DFT results

crystal, space group, case, theory, remark, result
AuBaMg2Si(100) surface, I4mm, d_slab = 6.8 Å, HSE06, doubtful: it includes the strain energy of another functional's geometry, surface energy 0.91 J/m²
As5B4In2Sb, Cm, -, PBEsol, -, mean distance from In to its 4 nearest neighbours 3.106 Å
CoCu6Ni3Pt2, Cm, -, EAM (force field), -, bulk modulus 164 GPa
Al3Ti4(0001) surface, P6_3/m, d_slab = 6.7 Å, HSE06, -, density of states within about 0.2 eV of the Fermi level 0.715 states/eV per atom
ClH4IO2V, Cm, -, PBEsol, not the ground state; doubtful, mean electron mass 1.16 electron masses
CrMo3, Pm-3n, -, PBEsol, -, density of states within about 0.4 eV of the Fermi level 0.771 states/eV per atom
V2Zr, P6_3/mmc, "Ti on the vanadium site (Ti_V) (site 2 of 2), sublattice concentration 1/24", SOGGA, doubtful: it includes the strain energy of another functional's geometry, substitution energy 0.36 eV
CdO, Fm-3m, "Ni substituting for Cd, 1 in 16", r2SCAN, "doubtful: the average over energy may be far from the value at the Fermi level itself, and can even change the other way", density of states within about 0.4 eV of the Fermi level 0.205 states/eV per atom
C5Ta2Ti3, R-3m, "Ge on the C site (GeC) (next to 6 Ti), sublattice concentration 1/20", PBEsol, -, substitution energy 3.12 eV
Al5P3Sb2, Imm2, -, PBEsol, -, energy of formation -0.35 eV per atom
C2NTi3(010) surface, Immm, d_slab = 8.5 Å, HSE06, doubtful, work function 3.66 eV
Hf5Co4Pd, P4/mmm, "(101) surface, 9.2 Å film", PBEsol+SOC, doubtful: it includes the strain energy of another functional's geometry, surface energy 2.44 J/m²